rev-vdW-DF2 run on α-cristobalite SiO2(101) with 4.9 single silanols per nm², band of the O-H stretch of OH bonded to Si (one mode per cell) at the reacting site after the step O-H* + SiMe3Cl → O-SiMe2Cl* + CH4, 1.6 nm² cell (remark: not checked against measurements; the product may have lower forms) finished: infrared intensity I⊥ (per cell, field perpendicular to the surface plane) = 11 km/mol